[RPBE at r2SCAN's lattice] diamond cubic elemental silicon (space group Fd-3m), (Au_Si + O_i) complex, charge +1, Cs symmetry, local vibrational mode: the highest of 2, an asymmetric Si-O-Si stretch: harmonic wavenumber (64-site cell, one k-point) = 1030 cm-1